{"formula": "phosphorus trifluoride", "sg": "Pa-3", "xc": "HSE06+D3", "average volume per atom [A^3/atom]": 18}
{"formula": "cobalt nickel copper boride Co6NiCuB4", "sg": "Pm", "xc": "DFT-r2SCAN", "average volume per atom [A^3/atom]": 9}